Simulation summary

formula & symmetry & system & method & remark & electron effective mass [electron masses] \\
\hline
As$_{3}$Ge$_{2}$Mg$_{2}$P & C2 & - & PBEsol+D3 & - & 0.09 \\
Fe$_{4}$Ge$_{6}$Hf & I$\bar{4}$2m & - & r2SCAN & - & 0.98 \\
Na2ZrCl6 & R-3 & sheet, 3 layers & rVV10 & doubtful & 2.45 \\
Ca$_{2}$CdO$_{5}$Sr$_{2}$ & Cm & - & PBEsol & - & 0.38 \\